First-principles data

tetragonal ordered Cd0.2Zn0.8O (1110) (space group I-4m2) by r2SCAN+rVV10 → electron affinity χ from a semilocal functional 5.29 eV, VBM depth below vacuum (semi-local functional) 5.99 eV
Th2Ge (space group I4/mcm), (110) surface by RPBE → ΔE_H (RPBE) -0.63 eV, ΔE_ads(OH) at the RPBE level -1.95 eV, ΔE_H* − ΔE_OH* from RPBE 1.33 eV
rhombohedral CaGdO2 (0001) (space group R-3m) by r²SCAN → surface energy σ 1.1 J/m2
monoclinic Mg3HfCu8H (space group Cm) by r²SCAN → formation enthalpy -0.1 eV/atom
SrLaPt8B2 (space group P6/mmm), (10-11) surface by r²SCAN → surface energy σ 1.5 J/m2
monoclinic RbBiSiS4 (100) (space group P2_1/c) by r²SCAN (remark: perhaps lowered by a distortion) → surface energy σ 0.2 J/m2
rhombohedral La2Ni3Ir (space group R-3m) by r²SCAN → magnetic moment per atom 0.0 μB per atom
trigonal Ba5Cr5O14 (space group P-3m1) by r²SCAN → bulk modulus K 105 GPa
rhombohedral ordered Y2Zr1.875Ti0.125O7 (space group R-3m) by r²SCAN → theoretical density 5.40 g/cm^3, energy relative to competing phases 53 meV atom⁻¹, cohesive energy E_c 7.34 eV/atom
monoclinic YPd6Cd5 (space group P2/m) by r²SCAN → bulk modulus K 118 GPa
triclinic KCu2AsS3 (space group P-1) by r²SCAN → calculated E_g (direct) 1.43 eV
orthorhombic K5GeAs3 (100) (space group Pnma) by the study of adsorption in HSE06 (starting from r2SCAN's structures) (remark: at this coverage) → energy of hydrogen adsorption with the Heyd–Scuseria–Ernzerhof (HSE06) functional 0.35 eV, HSE06 adsorption energy of H relative to that of S 1.59 eV
monoclinic Tm2(CN2)3 by the study of doping limits (r2SCAN+rVV10, against HSE06's band edges) → n-type dopability limit below the conduction-band minimum (CBM) -0.09 eV, lowest Fermi level attainable by p-type doping, referenced to the VBM 0.87 eV
hexagonal Zr5Ga3 (space group P6_3/mcm) by r²SCAN → magnetic moment per atom 0.1 μB per atom
hexagonal V3SiC2 (space group P6_3/mmc), Cl as a dilute alloying solute by r²SCAN → E_sol(Cl_C) 1.70 eV, ΔH_sol(Cl on C site) at saturation 3.80 eV, Cl_C defect relaxation volume ΔV_rel 14.2 Å3
tetragonal Fe3B (space group I-4) by r²SCAN → theoretical density 7.53 g/cm^3, energy relative to competing phases 37 meV atom⁻¹, cohesive energy E_c 5.19 eV/atom, total density of states (TDOS) at E_F 0.50 per eV per atom; vs lab value: density = 7.3 g/cm³ (tetragonal)